Calculated properties

At the r²SCAN level, the P_Si–H complex near the interface between SiO$_2$ and the polar faces of 4H-SiC (interface 1 (SiO$_2$ on the silicon face, (0001), of 4H-SiC), 3.2 Å into the 4H-SiC) (remark: one site in one model; a metastable level in HSE06; the passivant doesn't stay bonded at the defect; the same calculation in HSE06 missed its lab check) shows a (+2/+1) charge transition level above the VBM of 4H-SiC of 0.82 eV.